Computed values

Crystal & Space group & Case & observed & Method & Remark & Result \\
\hline
ZnAl4As4Se & R3m & (11-20) surface, 6.0 Å film & - & r²SCAN & - & calculated Eg (direct) 0.719 eV \\
SrCF & C2/m & (010) surface, 8.1 Å film & - & HSEsol & - & calculated Eg (direct) 4.604 eV \\
double perovskite CaBa₂TeO₆(110) surface & - & 8.9 Å thin film & - & HSE06 & - & calculated Eg (direct) 3.648 eV \\
Zn₃Se₂Te(100) surface & I4̄m2 & 6.1 Å thin film & - & PBEsol & - & calculated Eg (direct) 1.626 eV \\
GaAgMg₂Se₄(100) surface & I4̄2m & 8.9 Å thin film & - & PBEsol & - & calculated Eg (direct) 1.296 eV \\
SnS(001) surface & P2₁2₁2₁ & 13.9 Å thin film & bulk SnS (orthorhombic, Pnma): smallest direct gap = 1.3 eV (bulk) & HISS & - & calculated Eg (direct) 1.851 eV \\
CdMg₂Se₃(010) surface & Cc & 12.7 Å thin film & - & r²SCAN & - & calculated Eg (direct) 2.699 eV \\
Mo₂WS₃Te₃ & Cm & two-dimensional crystal, 1-layer-thick film & - & optPBE-vdW & - & calculated Eg (direct) 1.341 eV \\
ZrRb₂Br₆(111) surface & Fm3̄m & 12.3 Å thin film & - & r²SCAN & - & calculated Eg (direct) 3.214 eV \\
Mg₄SeTe₃(112̄0) surface & R3m & 11.2 Å thin film & - & HSE06 & - & calculated Eg (direct) 3.232 eV \\
K2TeBr4I2 & C2/m & - & - & PBEsol & - & calculated Eg (direct) 2.089 eV \\
InGaAl3P5 & Imm2 & - & - & sX-LDA & - & calculated Eg (direct) 1.886 eV \\
GaCdNO & Pca2₁ & - & - & HSE06 & - & calculated Eg (direct) 1.664 eV \\
SnSi₃C₂Ge₂(110) surface & Fmm2 & 12.3 Å thin film & - & HSE06 & - & calculated Eg (direct) 0.699 eV \\
PdK₂F₃Br(010) surface & Amm2 & 19.8 Å thin film & - & r²SCAN+D3(BJ) & - & calculated Eg (direct) 1.135 eV \\
ReAcMgO₆(112̄0) surface & P312 & 10.5 Å thin film & - & HSE06 & - & calculated Eg (direct) 2.081 eV \\
GaCd₂AgO₄(100) surface & I4̄2m & 7.7 Å thin film & - & HSE06 & - & calculated Eg (direct) 1.858 eV \\
TlCs₂As(010) surface & P2₁/m & 9.9 Å thin film & - & PBEsol+D3(BJ) & - & calculated Eg (direct) 0.606 eV \\
Au₂SnF₈ & P1̄ & two-dimensional crystal, thickness of 2 layers & - & vdW-DF-cx & - & calculated Eg (direct) 1.570 eV \\
Sb₂S₃ & P2₁/c & two-dimensional crystal, thickness of 4 layers & bulk Sb2S3 (Pnma): smallest direct gap = 1.72 eV (single crystal, direct, optical absorption) & HISS & - & calculated Eg (direct) 2.958 eV \\
β-SrCN₂(101̄0) surface & - & 6.8 Å thin film & - & r²SCAN+SOC & - & calculated Eg (direct) 2.346 eV \\
WSTe & R3m & two-dimensional crystal, thickness of 4 layers & - & GW (G₀W₀@r²SCAN) & - & calculated Eg (direct) 2.164 eV \\
ZnCd₂S₂Te & Imm2 & - & - & HSE12+SOC & - & calculated Eg (direct) 1.579 eV; hole effective mass (harmonic mean over directions) 0.319 m_0 \\
AgScSrTe₃(100) surface & P2₁/m & 16.2 Å thin film & - & HSE06 & - & calculated Eg (direct) 1.326 eV \\
half-Heusler NiZrGe & - & - & - & vdW-DF & - & calculated Eg (direct) 1.063 eV \\
Cd₅SSe₃Te(112̄0) surface & R3m & 6.5 Å thin film & - & PBEsol & - & calculated Eg (direct) 1.487 eV \\
NaICl₂(101̄0) surface & P6₃/mmc & 11.4 Å thin film & - & HSE06 & - & calculated Eg (direct) 2.590 eV \\
KCN(001) surface & Pmmn & 10.5 Å thin film & - & N12-SX & - & calculated Eg (direct) 6.559 eV \\
MoWO₆ & Pm & - & - & r²SCAN & - & calculated Eg (direct) 2.766 eV \\
Ag₂BaTe₂(010) surface & Pnma & 6.9 Å thin film & - & HISS & - & calculated Eg (direct) 1.754 eV \\
ZnSnCdO₃(010) surface & P2₁/m & 8.8 Å thin film & - & HSE06 & doubtful & calculated Eg (direct) 1.943 eV \\
CoPS & Pca21 & (100) surface, 10.7 Å film & - & HSE12s & - & calculated Eg (direct) 1.327 eV \\